ordered Hf0.5Zr0.5O2 in Pc, substitutional La on the Zr site adjacent to substitutional F on the O site, polar orthorhombic phase, Hf and Zr in alternate (001) planes, charge -1, spin 1/2, on the O site with 1 Hf and 2 Zr at a mean 2.11 Å, about C1 symmetry, nucleus: Zr with 7 O at 2.07 to 2.22 Å, 3.3 Å from the atom with the most spin by PBEsol on HSE06 geometries (remark: hardly checked against measurements for such a metal; this charge is never the stable one; much of the isotropic part may be the PAW potential's error; the isotropic part is numerically unsure by about 3 MHz; the orbital term is left out, and may be large; the isotropic part lacks core polarization) -> ⁹¹Zr isotropic hyperfine coupling constant 20.7 MHz
monoclinic ZrO2 in P21/c, Ta on Zr's site next to a vacancy of O, charge 0, spin 1/2, on the O site with 4 Zr at a mean 2.21 Å, about C1 symmetry, nucleus: Zr with 6 O at 2.08 to 2.22 Å, 3.34 Å from the atom with the most spin by hybrid DFT (HSE06) (remark: hardly checked against measurements for such a metal; the isotropic part is numerically unsure by about 3 MHz; the isotropic part lacks core polarization) -> ⁹¹Zr isotropic hyperfine coupling constant 14.9 MHz